DFT results

Compound, Functional, Remark, log10(k_des/s⁻¹) at 200 °C, log10(k_des/s⁻¹) at 300 °C, log10(k_des/s⁻¹) at 400 °C
cyclo[C(CHCH3)CHCHCHCH]* on Mo(110), detailed balance with unit sticking on RPBE//rev-vdW-DF2, the same calculation in rev-vdW-DF2 missed its lab check on binding energies, -0.7, 2.7, 5.0
MoH2Cp2 adsorbed on Si-terminated tetragonal MoSi2(112), detailed balance with unit sticking on rev-vdW-DF2, "this method missed its lab check on binding energies; some starts fell apart, so it may be short-lived", 3.9, 6.2, 7.8
SiHCl3 adsorbed on Rh(111), detailed balance with unit sticking on optB88-vdW//rev-vdW-DF2, "the same calculation in rev-vdW-DF2 missed its lab check on binding energies; some starts fell apart, so it may be short-lived", 9.6, 10.6, 11.2
SiH2Cl2* on Si-terminated t-WSi2(112), detailed balance with unit sticking on optB88-vdW//rev-vdW-DF2, the same calculation in rev-vdW-DF2 missed its lab check on binding energies, 11.4, 12.0, 12.4